DFT results

r²SCAN+rVV10 predicts that CsMnP (P4/nmm) has a density ρ of 4.60 g cm⁻³, an energy above the convex hull of competing phases of -123 meV/atom and an atomization energy per atom of 3.28 eV/atom.

DFT (PBE) gives Tb<sub>2</sub>Pt<sub>2</sub>Sn (P4/mbm) a density ρ of 12.23 g cm⁻³ and a DOS at E<sub>F</sub> of 0.46 per eV per atom.

r2SCAN meta-GGA predicts that MgPdCuIn (F-43m) has a density ρ of 7.93 g cm⁻³, an atomization energy per atom of 3.43 eV/atom and a DOS at E<sub>F</sub> of 0.29 per eV per atom.

r2SCAN meta-GGA gives RbCrI3 (P-1) a density ρ of 4.05 g cm⁻³, an energy above the convex hull of competing phases of 25 meV/atom and an atomization energy per atom of 2.64 eV/atom.